{"compound": "WB", "system": "(100)-oriented film, thickness ~10 Å, V replacing the outermost W atoms", "method": "PBEsol", "mean NN distance [angstrom]": 2.037, "thickness between the outermost atoms [angstrom]": 7.787, "substituent–host nearest-neighbor distance in the film [angstrom]": 2.156}
{"compound": "CrTeBr", "space_group": "P-1", "method": "HISS", "net magnetic moment μ [μB per atom]": 1.00}